Calculated properties

## La5Ga2Bi2 [Cmce, #64]
r2SCAN+rVV10 results
states at Fermi level with spin-orbit coupling: 0.55 per eV per atom

## Bi3MnSe6 [R3]
r2SCAN+rVV10 results
states at Fermi level with spin-orbit coupling: 0.32 per eV per atom

## Y5Sn11 [Immm, #71]
r2SCAN meta-GGA results
states at Fermi level with spin-orbit coupling: 0.41 per eV per atom

## WNi2Rh [I-4m2, #119]
r2SCAN meta-GGA results
states at Fermi level with spin-orbit coupling: 0.61 per eV per atom
cohesive energy with spin-orbit coupling: 5.62 eV/atom

## PtTe2Br [C2/m]
r2SCAN+rVV10 results
states at Fermi level with spin-orbit coupling: 0.05 per eV per atom

## ZrCoPt2 [I4/mmm, #139]
r2SCAN meta-GGA results
states at Fermi level with spin-orbit coupling: 0.43 per eV per atom
cohesive energy with spin-orbit coupling: 5.91 eV/atom

## Y3Ag3SbS8 [R-3m]
r2SCAN meta-GGA results
states at Fermi level with spin-orbit coupling: 0.16 per eV per atom

## Hf2Ni3 [I4/mmm]
r2SCAN meta-GGA results
states at Fermi level with spin-orbit coupling: 0.47 per eV per atom
cohesive energy with spin-orbit coupling: 5.58 eV/atom

## Sr2Rh5Sn4 [Fmmm, #69]
r2SCAN meta-GGA results
states at Fermi level with spin-orbit coupling: 0.47 per eV per atom

## La3Sn5 [Cmcm, #63]
r2SCAN meta-GGA results
states at Fermi level with spin-orbit coupling: 0.70 per eV per atom

## CaY2Bi2 [P4/mbm]
r2SCAN+rVV10 results
states at Fermi level with spin-orbit coupling: 0.27 per eV per atom

## Ag8Te [I4/mmm, #139]
r2SCAN meta-GGA results
states at Fermi level with spin-orbit coupling: 0.27 per eV per atom

## LaSn3Se6 [P21/m, #11]
r2SCAN+rVV10 results
states at Fermi level with spin-orbit coupling: 0.28 per eV per atom

## NbNi5Pt6 [Cmmm]
r2SCAN meta-GGA results
states at Fermi level with spin-orbit coupling: 0.85 per eV per atom
cohesive energy with spin-orbit coupling: 5.30 eV/atom

## Pd2Pt6B [Fm-3m, #225]
r2SCAN meta-GGA results
states at Fermi level with spin-orbit coupling: 1.11 per eV per atom

## Ba2GaSn3 [Pmm2, #25]
r2SCAN meta-GGA results
states at Fermi level with spin-orbit coupling: 0.56 per eV per atom

## Zr3C2Sb [P63/mmc]
r2SCAN meta-GGA results
states at Fermi level with spin-orbit coupling: 0.37 per eV per atom

## HfZn22 [Fd-3m, #227]
r2SCAN meta-GGA results
states at Fermi level with spin-orbit coupling: 0.15 per eV per atom
cohesive energy with spin-orbit coupling: 1.73 eV/atom

## La6BiAs2Se3 [C2/m, #12]
r2SCAN+rVV10 results
states at Fermi level with spin-orbit coupling: 0.40 per eV per atom

## Ca7Rh2Au2 [Imm2, #44]
r2SCAN meta-GGA results
states at Fermi level with spin-orbit coupling: 0.40 per eV per atom

## Na4AuSn [Fmmm, #69]
r2SCAN meta-GGA results
states at Fermi level with spin-orbit coupling: 0.37 per eV per atom

## Mg3GaSn2 [Cmmm, #65]
r2SCAN meta-GGA results
states at Fermi level with spin-orbit coupling: 0.34 per eV per atom

## La2MgAu4Ge3 [P-4m2, #115]
r2SCAN meta-GGA results
states at Fermi level with spin-orbit coupling: 0.33 per eV per atom

## CdAlSbPo [R3m, #160]
r2SCAN+rVV10 results
states at Fermi level with spin-orbit coupling: 0.001 per eV per atom

## TaNbNiPt [P4mm, #99]
r2SCAN meta-GGA results
states at Fermi level with spin-orbit coupling: 0.51 per eV per atom
cohesive energy with spin-orbit coupling: 6.32 eV/atom

## Ac3Zn2CoO9 [P-3m1]
r2SCAN+U results
states at Fermi level with spin-orbit coupling: 0.10 per eV per atom

## Ag6AuIn2 [C2/m, #12]
r2SCAN meta-GGA results
states at Fermi level with spin-orbit coupling: 0.27 per eV per atom

## PdPt9Sn2 [P4/mmm, #123]
r2SCAN meta-GGA results
states at Fermi level with spin-orbit coupling: 0.87 per eV per atom

## PtSn4 [P4/nbm, #125]
r2SCAN meta-GGA results
states at Fermi level with spin-orbit coupling: 0.44 per eV per atom

## PtVSe5 [Cmcm, #63]
r2SCAN+rVV10 results
states at Fermi level with spin-orbit coupling: 0.21 per eV per atom

## Hf2AuC [P63/mmc, #194]
r2SCAN meta-GGA results
states at Fermi level with spin-orbit coupling: 0.68 per eV per atom

## RbPtUTe3 [Cmcm]
r2SCAN+rVV10 results
states at Fermi level with spin-orbit coupling: 0.42 per eV per atom